B3N2P in #44, +1.6% axial strain along [100] at fixed cross-section; GFN1-xTB (tight binding); calculated smallest direct gap 3.925 eV
ordered In0.5Al0.5P in #115, uniaxial strain ε = -3% along [001]; GW (G0W0 from PBE); calculated smallest direct gap 2.303 eV; vs measured: In0.5Al0.5P (alloy, F-43m): smallest direct gap 2.61 eV (film, 6e+17 carriers per cm³, p-type cladding layer in laser structure, photoreflectance)